MgAg2SiS4 (Pmn21) by PET-OMAD-S (machine-learned potential) -> elastic Debye temperature θ_D 250.5 K
ordered Ga0.5Al0.5BN2 (Amm2) by HSE06 -> m_e* 0.47 m_0
In2NSb (R3m) by vdW-DF3-opt2 (remark: doubtful: it includes the strain energy of another functional's geometry) -> formation enthalpy 0.12 eV/atom
SrRuRhAs2 (I-4m2) by PET-MAD-S 1.6 (machine-learned potential) -> volume per atom 20.1 A^3/atom
Al7NAs6 (R3) by AK13 -> m_e* 0.40 m_0
Sr4PbTe3Se2 (Cm) by SevenNet-l3i5 (machine-learned potential) -> S-wave velocity of the polycrystalline material 1.769 km s⁻¹, elastic Debye temperature θ_D 179.2 K
AuCu I, under uniaxial strain of +2% in the [100] direction, other dimensions fixed by LDA -> theoretical bandgap 0.00 eV
ordered Sn0.5Si0.25Ge0.25Se2 (P-1) by HSE06+D3(BJ) -> theoretical bandgap 0.75 eV
ordered Mg0.4Cd0.6Se0.2Te0.8 (R3m), ε_biax = +2.4% in the (10-10) plane by HSE06 -> theoretical minimum direct band gap 1.288 eV, E_strained − E_unstrained 7.332 meV/atom, average in-plane stress (σ_xx + σ_yy)/2 (tensile > 0) 1.459 GPa
AuGeBi (P3m1) by HSE06 -> frequency of the lowest Γ-point optical mode (negative values denote imaginary frequencies) 83.99 cm^-1
TaTiHf3NbSi4 (Pm) by PBEsol -> volume per atom 16.4 A^3/atom
ordered Cd0.8Hg0.2S0.4Se0.6 (R3m) by DD-r²SCANH -> theoretical bandgap 1.18 eV